LDA run on orthorhombic ZrSb (space group Cmcm), neutral Sb monovacancy (9-fold site), simulation box of 36 atoms finished: N(E) within ~0.4 eV of E_F = 0.679 states/eV per atom
r2SCAN+D3(BJ)-ATM run on trigonal Sr3TaTi2O9 (space group P-3m1) finished: N(E) within ~0.4 eV of E_F = 0.203 states/eV per atom
r2SCAN run on cubic HfIrCu4 (space group F-43m), neutral Cu antisite on the Ir site, simulation box of 24 atoms finished: N(E) within ~0.4 eV of E_F = 0.523 states/eV per atom
mBEEF run on trigonal La2Pt3NiIn2 (space group P3m1) finished: N(E) within ~0.4 eV of E_F = 0.520 states/eV per atom
PBEsol run on orthorhombic SnGe6 (space group Imm2), Al-on-Ge substitution (site 2 of 7), 1 out of 24 (remark: doubtful: it relaxed to a cell whose proportions differ from the given one's by over 8%) finished: N(E) within ~0.4 eV of E_F = 0.141 states/eV per atom
PBEsol run on orthorhombic Pd5AuCu4 (space group Amm2) finished: N(E) within ~0.4 eV of E_F = 0.891 states/eV per atom, Hill shear modulus = 52.98 GPa, isotropic Young's modulus in the Voigt–Reuss–Hill (VRH) scheme = 145.2 GPa, maximum zone-centre phonon frequency ω_max of the modelled cell = 236.4 cm⁻¹, Poisson's ratio (Voigt–Reuss–Hill average) = 0.371, longitudinal acoustic velocity (polycrystalline average) = 4.625 km s⁻¹
HSE06 run on orthorhombic TiNbMo5 (space group Fmm2), Cr-on-Mo substitution (site 4 of 5), 20% Cr-doped finished: N(E) within ~0.4 eV of E_F = 0.630 states/eV per atom
HSE06+D3(BJ) run on TaSn4S6Se4 (space group P3m1), Bi substituting for Sn (site 2 of 4), 1 in 12 finished: N(E) within ~0.4 eV of E_F = 0.156 states/eV per atom
HSE06 run on L10 VIr (space group P4/mmm), Mo substituting for Ir, 1 in 16 finished: N(E) within ~0.4 eV of E_F = 0.521 states/eV per atom
optB88-vdW run on PdAl (space group P213), V substituting for Pd, 3.12% V (remark: doubtful) finished: N(E) within ~0.4 eV of E_F = 0.319 states/eV per atom
mBEEF run on monoclinic Sc4PAsBi2 (space group P2/m) finished: N(E) within ~0.4 eV of E_F = 0.269 states/eV per atom
r2SCAN run on tetragonal Ca2ZrPd9 (space group P4/mmm), Pt-on-Pd substitution (site 3 of 4), 1 out of 18 finished: N(E) within ~0.4 eV of E_F = 0.593 states/eV per atom
PBEsol run on Hf4Co7Ge6 (space group Im-3m), Sc substituting for Hf, 1 in 8 finished: N(E) within ~0.4 eV of E_F = 0.470 states/eV per atom
PBEsol run on orthorhombic AuAg2 (space group Fddd), Pd-on-Au substitution, 1 out of 8 finished: N(E) within ~0.4 eV of E_F = 0.307 states/eV per atom
SCAN run on hexagonal Nb3Te4 (space group P63/m) finished: N(E) within ~0.4 eV of E_F = 0.411 states/eV per atom
LDA run on rhombohedral Be17Zr2 (space group R-3m), neutral Be monovacancy (10-fold site), simulation box of 38 atoms finished: N(E) within ~0.4 eV of E_F = 0.191 states/eV per atom
HSE06 run on monoclinic Ge7Si4C (space group Cm) finished: N(E) within ~0.4 eV of E_F = 0.038 states/eV per atom
HSE06 run on La2RuIrP2O2 (space group P-4m2), neutral N interstitial, 32-atom cell finished: N(E) within ~0.4 eV of E_F = 0.098 states/eV per atom
WC run on trigonal Pd2In3 (space group P-3m1), Ti-on-In substitution (11-fold site), 16.7% Ti-doped finished: N(E) within ~0.4 eV of E_F = 0.447 states/eV per atom
MS1 run on cubic Pd3Sb2S2 (space group I213) finished: N(E) within ~0.4 eV of E_F = 0.263 states/eV per atom
vdW-DF-cx run on tetragonal Ta3W2Fe (space group P4/mmm) finished: N(E) within ~0.4 eV of E_F = 0.683 states/eV per atom, degree of spin polarisation around E_F = 16.19 %, maximum local spin moment = 0.904 μB
HSE06 run on orthorhombic CaV3Sb4 (space group Fmmm), Sn-on-Sb substitution (6-fold site), 1 out of 16 (remark: doubtful: the cell isn't fully relaxed) finished: N(E) within ~0.4 eV of E_F = 0.538 states/eV per atom
HSE06 run on orthorhombic Ru6Al5P (space group Immm) finished: N(E) within ~0.4 eV of E_F = 0.429 states/eV per atom
r2SCAN run on Ta2NiAl3 (space group R-3m), Ag substituting for Ni, 1 in 4 finished: N(E) within ~0.4 eV of E_F = 0.441 states/eV per atom